First-principles data

ordered Ga0.5Al0.5P0.5As0.5 (space group Pmm2), neutral antisite Ga on the As sublattice, vs. pure elements, 32 atoms/cell / r2SCAN / energy of formation: 3.07 eV
arsenic tritelluride, neutral antisite As on the Te sublattice (6-fold site) in a sheet, 35-site supercell, μ_As at the As-rich limit / revTPSS (remark: doubtful: it includes the strain energy of another functional's geometry) / energy of formation: 0.79 eV
Al2In2NP3 (space group Pmm2), neutral antisite N on the P sublattice (site 1 of 2), vs. pure elements, 32 atoms/cell / r2SCAN / energy of formation: 0.17 eV
Pd5NbMg4 (space group P4/mmm), neutral Pd vacancy (site 2 of 3), vs. pure elements, 40 atoms/cell / LAK (remark: doubtful: it includes the strain energy of another functional's geometry) / energy of formation: 2.01 eV
BiFe2Ba3O9 (space group P-3m1), neutral antisite Bi on the Fe sublattice, vs. pure elements, 30 atoms/cell / r2SCAN / energy of formation: 1.52 eV
ordered Mg0.25Cd0.25Zn0.5O (space group P2/m), neutral O vacancy (next to 1 Cd, 2 Mg and 3 Zn), vs. pure elements, 32 atoms/cell / MACE-MPA-0+D3(BJ) (machine-learned potential) / energy of formation: 4.71 eV
HfI3 (space group P-31m), neutral I interstitial, 24-atom cell, I-rich / vdW-DF3-opt1 (remark: doubtful: it includes the strain energy of another functional's geometry) / energy of formation: 0.27 eV
ordered Ga0.75Al0.25N (space group Fmm2), neutral antisite Al on the Ga sublattice (site 1 of 3), vs. pure elements, 32 atoms/cell / r²SCAN+D3(BJ) / energy of formation: -1.90 eV
WPt6Zn (space group P4/mmm), neutral Pt vacancy (next to 8 Pt, 2 W and 2 Zn), 32-atom cell, from the pure elements / r2SCAN / energy of formation: 1.53 eV
Pt8Hf (space group I4/mmm), neutral Pt vacancy (next to 2 Hf and 10 Pt), 27-site supercell, μ_Pt at the Pt-rich limit / HSE06 (remark: doubtful: it includes the strain energy of another functional's geometry) / energy of formation: 1.20 eV
ordered Mg0.25Hg0.125Zn0.625S (space group P3m1), neutral S vacancy (site 8 of 8), vs. pure elements, 64 atoms/cell / r2SCAN / energy of formation: 4.28 eV
ordered Zr0.5Ti0.5SiSe (space group P4mm), neutral antisite Se on the Si sublattice, vs. pure elements, 24 atoms/cell / BEEF-vdW / energy of formation: 0.74 eV
NiCu2Si (space group I-4m2), neutral Ni vacancy, 32-atom cell, from the pure elements / LDA (remark: doubtful: it includes the strain energy of another functional's geometry) / energy of formation: 1.22 eV
AlGa4Au3Ca2 (space group P-4m2), neutral O in an interstitial position, vs. pure elements, 30 atoms/cell / SevenNet-0 (machine-learned potential) / energy of formation: -2.94 eV
Ba3NiSb2O9 (space group P-3m1), neutral O vacancy (next to 1 Ni and 1 Sb), 30-atom cell, from the pure elements / r2SCAN / energy of formation: 3.27 eV
ordered Ta0.5Nb0.5Co2 (space group P-6m2), neutral antisite Co on the Nb sublattice, vs. pure elements, 36 atoms/cell / r2SCAN / energy of formation: 0.09 eV
WMo7N4 (space group Pmm2), neutral W-on-Mo antisite (site 7 of 7), 24-atom cell, from the pure elements / LDA (remark: doubtful: it includes the strain energy of another functional's geometry) / energy of formation: 0.33 eV
FeNb2B2 (space group P4/mbm), neutral B self-interstitial, vs. pure elements, 30 atoms/cell / r2SCAN (remark: doubtful: it includes the strain energy of another functional's geometry) / energy of formation: 1.36 eV
Sr3Si5 (space group P31m), neutral H in an interstitial position, vs. pure elements, 24 atoms/cell / r²SCAN+SOC (remark: doubtful: it includes the strain energy of another functional's geometry) / energy of formation: 0.11 eV
GaYO3 (space group C2/c), neutral antisite Ga on the Y sublattice (site 1 of 2), vs. pure elements, 40 atoms/cell / SOGGA (remark: doubtful: it includes the strain energy of another functional's geometry) / energy of formation: 4.80 eV
InPtV6 (space group Pm-3), neutral In vacancy, vs. pure elements, 32 atoms/cell / PET-OMat-S (machine-learned potential) / energy of formation: 2.09 eV
AlLiSi2O6 (space group C222), neutral O vacancy (2-fold site), vs. pure elements, 40 atoms/cell / r2SCAN / energy of formation: 6.14 eV
ordered Ta1.5Nb1.5Pt (space group R32), neutral antisite Pt on the Nb sublattice, vs. pure elements, 32 atoms/cell / r2SCAN / energy of formation: -0.54 eV
Sc3C2 (space group P-3m1), neutral Sc vacancy (3-fold site), 35-site supercell, μ_C at the C-rich limit / r2SCAN / energy of formation: 4.17 eV